Calculated properties

According to LAK on r²SCAN geometries, an O atom (bonded to 2 In and 1 Ga; 3.95 Å from the defect) at an O vacancy holding one H (charge +1; as H on metal; the missing O was bonded to 2 In and 1 Ga; nearest metals In at 1.8 Å, In at 2.0 Å, Ga at 2.8 Å, In at 3.6 Å and Ga at 3.7 Å) in a-InGaO (In:Ga = 1:1) (remark: such values missed their lab check; a learned potential made the glass; includes a lasting rearrangement of the glass) has a ¹⁷O QCC (C_Q) of 5.34 MHz.
According to CCSD(T)//ωB97X-D3(BJ), the ionizing collision of an electron with a free GaH(AsH<sub>3</sub>) molecule producing Ga(AsH<sub>3</sub>) + H⁺ + 2e (remark: not checked against measurements) has a thermochemical threshold at 0 K of 16.44 eV.
At the r²SCAN ΔSCF level, Ga on Si's site next to interstitial Cu in diamond cubic Si (space group Fd-3m) (charge 0, atom: Si with 3 Si at 2.35 to 2.37 Å, 1 Ga at 2.44 Å and 1 Cu at 2.69 Å, 2.4 Å from the defect) (remark: such values missed their lab check; one k-point can split like atoms by about 0.3 eV; the frozen core may make Si's shifts 10 to 20% too large) shows a ΔE<sub>B</sub>(Si 2p) relative to the perfect crystal of -0.23 eV, an initial-state term of ΔE<sub>B</sub>(Si 2p) (defective minus perfect crystal) of -0.16 eV and a final-state contribution to the Si 2p core-level shift relative to the perfect crystal of -0.07 eV.
According to LAK on r²SCAN geometries, a Zn atom (neighbours O at 1.84, 1.90 and 1.93 Å; H at 1.74 Å; nearest metal Ga at 2.91 Å; 1.74 Å from the defect) at interstitial H (charge 0; as H on metal; nearest metals Zn at 1.7 Å, In at 2.6 Å, In at 2.8 Å, In at 3.0 Å and Ga at 3.2 Å) in amorphous InGaZnO4 of low density (4.75 g/cm³) (remark: a learned potential made the glass; the structure isn't a minimum in HSE06; this form is never the stable one in HSE06) has an atomic s spin population ρ<sub>s</sub> in the PAW sphere of -0.014 electrons, a p-orbital spin population in the atom's PAW sphere of 0.019 electrons and an on-site d spin population (PAW sphere) of 0.082 electrons.
At the rev-vdW-DF2//r²SCAN+rVV10 level, the reaction NMe2* → NMe* + CH3* (ligand's decomposition on a metal; following HNMe2 → NMe2* + H) on clean Mo(110) (1.12 nm² simulation cell) shows an E<sub>a</sub> of 1.31 eV and a ΔE‡_rev of 2.65 eV.
According to transition-state theory on optB88-vdW//r²SCAN+rVV10 (no better than guessing on published processes), the initial uptake of MoCl5 after the inhibitor pyridine (100 Pa; a layer with a one-molecule gap in each cell wherever it stays) on pristine TiN(100) against an amorphous SiO<sub>2</sub> surface carrying 4.1 OH groups per nm² (partial pressure of the precursor: 10 Pa) (remark: r2SCAN+rVV10 missed its lab check on sticking probabilities; first steps on ideal surfaces, not a film's selectivity; one patch of a glass that a learned potential made; the limits are for a further step that takes 1 s or no time; the slab has a lower form; this approach missed its lab check on selectivity; uptake on SiO2 may be too low; uptake on TiN(100) may be too high) has a lower limit of log10(uptake rate on TiN(100) / uptake rate on SiO<sub>2</sub>) at 550 °C of -8.0 and an upper bound of the log10 uptake-rate ratio of TiN(100) to SiO<sub>2</sub> at 550 °C of 1.0.
According to HSE06-D3(BJ)//r²SCAN+rVV10, the reaction Zn* + 2 F* + 2 SiCl4(g) → Zn vacancy + ZnCl2(g) + 2 SiFCl3(g) at a top Zn atom (originally bonded to 5 F) on ZnF<sub>2</sub>(110) (in-plane supercell area: 1.65 nm2) (remark: r2SCAN+rVV10 missed its lab check on which materials etch) has an overall energy of reaction per atom etched of 1.27 eV.
At the transition-state theory on ωB97M-V//r²SCAN+rVV10 level, the reaction C5HF6O2* + H2 → Hhfac + H* at a full inhibitor layer of hexafluoroacetylacetone (enol) (bound by Hhfac + OH* → C5HO2F6* + H2O; 0.7 per nm²) on SiOCH, modeled as methylated amorphous SiO<sub>2</sub> with 2.8 Si-CH<sub>3</sub> and 1.4 OH per nm² (A = 1.45 nm², P = 10 Pa) (remark: r2SCAN+rVV10 missed its lab check on layers' densities and losses; one patch of a glass that a learned potential made; the slab may have a lower form) shows a log10(net TOF / s⁻¹) at 150 °C, without competing reactions of -22.3, a log10(net TOF / s⁻¹) at 250 °C, without competing reactions of -17.7, a log10(net TOF / s⁻¹) at 350 °C, without competing reactions of -14.7 and a log10(net TOF / s⁻¹) at 450 °C, without competing reactions of -12.4.
According to r²SCAN-D4//ωB97X-D3(BJ), gaseous SiH(NsBu2) (name: (di-sec-butylamido)hydridosilicon) (remark: not checked against measurements) has a vertical ionization potential of 7.79 eV and an adiabatic IE of 7.23 eV.
At the r²SCAN level, Hf<sub>0.5</sub>Zr<sub>0.5</sub>O<sub>2</sub> (polar orthorhombic Pca2₁) doped with La on 6.25% of the cation sublattice and charge-balanced by vacancies on 1.56% of O sites ((001) film, biaxial strain ε = +2%, one quasi-random cation arrangement in a Hf<sub>15</sub>Zr<sub>15</sub>La<sub>2</sub>O<sub>63</sub> cell) (remark: not checked against measurements) shows a cell length a of 5.404 Å, a b-axis lattice constant of 5.179 Å and a cell length c of 5.070 Å.
According to transition-state theory on optB88-vdW//r²SCAN+rVV10, the reaction Ru(PhEt)(Et-chd) → Ru(PhEt)* + Et-chd* (Ru(PhEt)(Et-chd) = (1-ethyl-1,4-cyclohexadiene)(ethylbenzene)ruthenium) at a full inhibitor layer of trimethoxy(propyl)silane (bound by Si(nPr)(OMe)3 → SiC6H15O3* + ½ H2; 1.9 per nm²) on bare Ru(0001) (1.57 nm² cell, gas at 10 Pa) (remark: not checked against measurements; a by-product's leaving isn't counted; a higher saddle may lie on the way; a spectator ligand has slipped on or left its metal; from a constrained structure, not a true saddle; the inhibitors move aside, over an unknown barrier; the product can fall back, so it assumes a further step that takes 1 s; with estimated vibrations) has a log10(net TOF / s⁻¹) at 150 °C, without competing reactions of -25.0, a log10(net TOF / s⁻¹) at 250 °C, without competing reactions of -20.2 and a log10(net TOF / s⁻¹) at 350 °C, without competing reactions of -17.0.
At the rev-vdW-DF2 with HSE06 band edges level, Li on Mg's site in MgO (space group Fm-3m) (with the pure elements as reservoirs) (remark: not checked against measurements) shows a defect formation energy at mid-gap of 1.47 eV and a most stable charge state with the Fermi level at midgap of -1 e.
According to r²SCAN on r²SCAN+rVV10 geometries, a surface O atom (bonded to 3 Ti, and to B of the adsorbate; level with the adsorbate-free surface's top heavy atom) beside intact adsorbed BF3 on TiN(111) with a mixed O/OH termination (O:OH = 2:1) filling all sites of the next N layer (adsorbate coverage of 1.08 per nm²) (remark: an idealized termination) has a ground-state Bader charge of O of -1.43 e and a Bader atomic charge q(O) in the core-hole final state, hole charge counted of -0.89 e.
At the rev-vdW-DF2//r²SCAN+rVV10 level, the reaction O-H* + MoO2Cl2 → O-MoO2Cl* + HCl at a full inhibitor layer of acetylacetone (enol) (bound by Hacac + OH* → C5H7O2* + H2O; 2.0 per nm²), less one molecule per cell, on amorphous TiO2 with 4.1 OH per nm² (1.46 nm² cell) (remark: not checked against measurements; one patch of a glass that a learned potential made) shows an energy of the separated products relative to the separated reactants of -0.23 eV.
According to rev-vdW-DF2//r²SCAN+rVV10, CO adsorbed on aminated monoclinic HfO<sub>2</sub>(001), with 3.8 bridging NH<sub>2</sub> and 3.8 bridging OH per nm² (intact molecule, surface coverage 0.95 nm^-2) (remark: not checked against measurements; the surface is metastable, as it has a lower form) has a binding energy to the surface (negative if bound) of -0.38 eV.
At the ωB97M-V/C-PCM//B3LYP-D4 level, the aqueous reaction HF + Si(OH)3(OSi(OH)2(NHSiH3)) → SiH3(NH2) + Si(OH)3(OSiF(OH)2) (non-ionized species at 1 mol·L⁻¹ in pure water, solvent not modeled explicitly) (remark: checked against only a few measurements) shows a ΔG of reaction (25 °C) of -72.2 kJ mol⁻¹.